First-principles data

monoclinic HfO2 [P21/c], Ti on Hf's site next to interstitial F, charge -2, spin 1/2, about C1 symmetry, nucleus: Hf with 7 O at 2.01 to 2.32 Å, 3.72 Å from the atom with the most spin by DD-PBE0 on HSE06 geometries (remark: hardly checked against measurements for such a metal; the isotropic part lacks core polarization) -> A<sub>iso</sub>(¹⁷⁷Hf) 8.90 MHz, ¹⁷⁷Hf dipolar HFC A<sub>dip</sub> (A∥ = A<sub>iso</sub> + 2A_dip) 0.50 MHz
amorphous phase of In-Ga-Zn-O with 3:1:1 cation stoichiometry, O atom (bonded to 3 In and 1 Zn at 2.16 to 2.27 Å), pristine, quenched model 7 by HSE06 on r²SCAN geometries (remark: such values missed their lab check; a learned potential made the glass) -> ¹⁷O NMR quadrupolar coupling parameter C_Q 2.29 MHz
monoclinic ZrO<sub>2</sub>, complex formed by lanthanum at the zirconium position and germanium at the zirconium position, charge 0, spin 1/2, about C1 symmetry, nucleus: La with 7 O at 2.24 to 2.52 Å, part of the defect, 4.46 Å from the atom with the most spin by PBEsol on HSE06 geometries (remark: a lower, rearranged state exists; the isotropic part lacks core polarization) -> isotropic part of the ¹³⁹La hyperfine tensor 55.5 MHz, lanthanum-139 axial hyperfine parameter b (with A∥ = a + 2b) 18.3 MHz
the gas-phase oxidative addition MoHCp(CO)2 + CH3CH2I → MoH(C2H5)CpI(CO)2 by ωB97X-D3(BJ) -> first reactant's Hirshfeld charge on molybdenum 0.36 e, C–I bond length (reacting bond, second reactant) 2.13 Å, second-reactant Mayer bond order for the C–I bond that undergoes reaction 1.03, Hirshfeld atomic charge of C at the reaction center in reactant 2 -0.08 e
amorphous Ga-Zn-O with Ga:Zn = 1:1, Ga atom (with a share of the trapped electrons; neighbours O at 1.84 and 1.84 Å; H at 1.79 Å; nearest metal Ga at 2.31 Å; 1.44 Å from the defect) at an O vacancy holding one H (charge -1; as H on metal; the missing O was bonded to 2 Ga and 1 Zn; nearest metals Ga at 1.4 Å, Ga at 2.0 Å, Zn at 2.0 Å, Ga at 3.3 Å and Ga at 3.5 Å) by LAK on r²SCAN geometries (remark: such values missed their lab check; a learned potential made the glass; metals trap two of the electrons; includes a lasting rearrangement of the glass; the sign means little, as η is near 1) -> nuclear quadrupole coupling constant C_Q of ⁷¹Ga 33.3 MHz, asymmetry parameter of the nuclear quadrupole interaction 1
(10-10) surface of GaN with one NH<sub>2</sub> group bound to each outermost gallium atom and one hydrogen atom to each outermost nitrogen atom, surface Ga atom (bonded to 3 N, and to N of the adsorbate; 1.8 Å below the adsorbate-free surface's top heavy atom) beside the adsorbed product of the step NH2* + N2H4 → NHNH2* + NH3, surface coverage 1.01 nm⁻² by r²SCAN on r²SCAN+rVV10 geometries (remark: the product may have lower forms) -> Ga Bader charge (ground state) 1.64 e, Bader charge of Ga with the core hole (hole charge included) 1.97 e
fluorinated bixbyite In<sub>2</sub>O<sub>3</sub>(111), F areal density 3.4 × 10¹⁴ cm⁻², ligand transfer F* + HCOOH → HCOO* + HF, which hands HCOO to a top In atom (originally bonded to 3 O and 3 F), 1.78 nm^2 surface supercell by r²SCAN+rVV10 (remark: not checked against measurements; the ligand ends on another atom) -> reaction energy from the separated reactants to the separated products -0.56 eV
Al_Ga near the interface of pseudomorphic Al<sub>0.25</sub>Ga<sub>0.75</sub>N on GaN(0001), 6.2 Å into the GaN from interface 1, the Ga face, (0001), of GaN against Al0.25Ga0.75N, at a site bonded to 4 N, Fermi level at the VBM of GaN, against fcc Al and α-Ga by HSE06 hybrid DFT (remark: one site in one model; a hybrid's energy for a metal is a doubtful reference; not checked against measurements) -> defect formation energy in charge state 0 -1.87 eV